Computed values

## Cu2Al5 (space group R-3m), Sn substituting for Al (next to 12 Al), 1 in 35
OFR2 results
remark: doubtful: it includes the strain energy of another functional's geometry
energy of substitution: 1.06 eV

## LaPt4Zn (space group Cmmm), Li substituting for Zn, 1 in 6
r2SCAN results
density of electronic states g(E) within roughly 0.4 eV on either side of the Fermi level: 0.401 states/eV per atom